First-principles data

formula	space group	functional	formation energy [eV/atom]	expt.
Ce3BeCrS7	No. 173	r²SCAN	-1.9	-
Lu3AgO6	P-1	r²SCAN	-2.9	-
Ba3Cu3Sc3InO12	No. 23	r²SCAN	-2.6	-
Ag3Pd3IrO8	No. 12	r²SCAN	-0.5	-
Sr3Sb2O	No. 55	r2SCAN+rVV10	-1.7	-
Ta2CrRh	No. 123	r²SCAN	-0.2	-
YNi2As2	No. 139	r²SCAN	-0.8	-
cubic spinel cobalt ferrite	-	r2SCAN+U	-1.6	formation enthalpy -1088.7 kJ/mol (cubic, 298 K)